Computed values

Formula & System & Functional & Remark & Quadrupole coupling C_Q of ¹⁷O [MHz] \\
\hline
amorphous InGaZnO$_{4}$ cooled from the melt at 270 K/ps & O atom (bonded to 1 In, 1 Ga and 1 Zn; 3.73 Å from the defect) at interstitial H (charge +1; as a hydroxyl; nearest metals Ga at 2.4 Å, In at 2.6 Å, In at 2.8 Å, Zn at 2.9 Å and Ga at 3.1 Å) & HSE06 on r²SCAN geometries & such values missed their lab check; a learned potential made the glass & -3.55 \\